{"formula": "interstitial O2 molecule in a-InGaZnO of composition In:Ga:Zn = 2:1:3", "xc": "HISS", "remark": "a learned potential made the glass; not checked against measurements, and a related check on crystals missed", "site-to-site spread (1σ) in the -1/-2 transition level for sites next to voids [eV]": 0.39}